First-principles data

Calculations on a C atom (in C2H6O2Sb; bonded to 3 H and C) of the adsorbed product of the step O-Sb(OEt)2* + H2O → O-Sb(OH)(OEt)* + EtOH (earlier: Sb(OEt)3 binds at O-H and loses OEt as EtOH) on (101) face of alpha-cristobalite SiO₂ carrying 4.9 hydroxyls per square nanometre as single silanols (adsorption density 0.61 nm⁻²) with r2SCAN on r2SCAN+rVV10 geometries (remark: the product may have lower forms; less sure, as electrons probably drifted into a level that the hole pulls down) yield a Bader charge on C in the core-hole state, including the charge of the hole of -1.11 e and an increase in the adsorbate's Bader electron population with the core hole (an overestimate of the charge transfer) of 0.07.
With optB88-vdW//rev-vdW-DF2, we obtain for the reaction Rh(acac)(cod)* → Rh(cod)* + acac* on Rh(111) precovered with 11.4 Al per nm² (1.57 nm² cell, acac: acetylacetonate, cod: 1,5-cyclooctadiene) (remark: the same calculation in rev-vdW-DF2 missed its lab check on clean surfaces' barriers; the layer has a lower arrangement that the search missed; the search may have missed a lower arrangement of the layer) a saddle-point energy with respect to the gaseous reactant of -4.36 eV.
With PBEsol ΔSCF on r2SCAN+rVV10 geometries, we obtain for an O atom (in C2H6InO3; bonded to 2 O) of the adsorbed product of the step O-InMe2* + O3 → O-InMe(CH2-OOOH)* (earlier: InMe3 binds at O-H and loses Me as CH4) on (111) facet of In₂O₃ in the bixbyite structure, hydroxylated to 3.4 bridging OH per nm² (adsorption density 0.56 nm⁻²) (remark: its lab check passed, but had no case like this; the product may have lower forms; less sure, as electrons probably drifted into a level that the hole pulls down) an O 1s core ionization energy (relative to the vacuum level of the surface with no adsorbate, calibrated using one experimental peak) of 539.06 eV and a binding energy offset of the oxygen 1s photoemission peak from the substrate's own peak of 5.01 eV.
Calculations on CH₃OH* → CH₂OH* + H* on Ir(111) at a MeCp precoverage of 1.9 nm⁻² (lateral cell area: 1.61 nm²) with RPBE//rev-vdW-DF2 (remark: any barrier to entering the layer is left out) yield a saddle-point energy with respect to the gaseous reactant of 1.11 eV.
With r2SCAN ΔSCF on HSE06 geometries, we obtain for an O atom (bonded to 2 Al at 1.76 Å and 1 Ga at 2.27 Å; 2.1 Å from the defect's centre; 0.9 Å into the amorphous Al2O3 from the interface) at an O vacancy (charge +2; 1.0 Å into the amorphous Al2O3 from the interface) in a stack of a-Al₂O₃/β-Ga₂O₃(2̄01) (remark: atoms' shifts narrowly missed their lab check; one small model of the interface; the glass has partly ordered) an O 1s core-level shift (CLS) referenced to the same atom in the defect-free cell of 0.80 eV.
With r2SCAN+rVV10 on rescaled r2SCAN geometries, we obtain for O at a vacancy trap on the Al sublattice of Ti₂AlN (space group P6₃/mmc) (Al vacancy creation plus O insertion beside 3 Ti, chemical potentials set by O₂ gas and pure aluminum) (remark: not checked against measurements) an E_sol (no ZPE) of -1.20 eV and a solution energy including r2SCAN zero-point energy of -1.17 eV.
Calculations on a surface Si atom (bonded to 4 Ni, and to N of the adsorbate; level with the adsorbate-free surface's top heavy atom) beside intact adsorbed NMe3 on clean NiSi(010) (Pnma setting, b the shortest axis) (adsorption density 0.89 nm⁻²) with RPBE ΔSCF on r2SCAN+rVV10 geometries (remark: its lab check passed, but had no case like this; the thin slab distorts; the surface is metastable, as it has a lower form) yield a binding energy of the Si 2p3/2 photoemission line (zero at the Fermi level, calibrated using one measured line) of 100.08 eV and a binding energy offset of the silicon 2p3/2 photoemission peak from the substrate's own peak of 0.41 eV.
Calculations on the second transition state in the aqueous cleavage of the Si-O bond of Si(OH)2-O in the ring Si(OH)2O(SiH2O)3 (a cluster model of SiO2) by HF2⁻ with NH4⁺ (3 further explicit waters, etchant at 1 mol/L, its parts already together, associative path; at this point: H transfer) with ωB97M-V/SMD//B3LYP-D4 yield a Si–O(leaving group) Wiberg bond index of 0.40, an IAO charge on the central Si atom of 1.91 e and an IAO partial charge of the leaving oxygen atom of -0.92 e.